First-principles data

When a free-standing 2D crystal of Nb2CuSe6 (C2/m) (1-layer) is calculated with PBEsol+DMFT, the computed electronic band gap is 0.00 eV.
We ran r2SCAN on NbZr2HfN4 (P4/mmm) and found that its E_f is -1.72 eV atom⁻¹.
We ran r2SCAN on a substitutional bismuth impurity at the indium site in In3Te4 (P-43m) (1 in every 12 substituted) and found that its ⟨d_NN⟩ (dopant site, 4-fold coordination) is 3.113 Å and its relative change in mean atomic volume is -1.479 %.
We ran r2SCAN+SOC on a neutral Zr vacancy (site 3 of 3) in Zr5C4N (Immm) (30-atom cell) and found that its density of electronic states g(E) within roughly 0.4 eV on either side of the Fermi level is 0.209 states/eV per atom.
When In4PdIrBa2 (110) (Amm2) (thickness t = 9.8 Å) is calculated with r2SCAN+D3(BJ)-ATM, the density of electronic states g(E) within roughly 0.2 eV on either side of the Fermi level is 0.563 states/eV per atom.
We ran r2SCAN+SOC on AlIrTiMg (110) (F-43m) (thickness t = 4.4 Å) and found that its surface formation energy is 1.68 J m⁻².
When CoRuSc2 (110) (P4/mmm) (thickness t = 8.8 Å) is calculated with HISS, the computed electronic band gap is 0.00 eV.
We ran SevenNet-l3i5 (machine-learned potential) on a substitutional indium impurity at the gallium site (next to 4 N) in Ga2NP (R3m) (1 in every 16 substituted) and found that its ΔE_sub is 0.37 eV.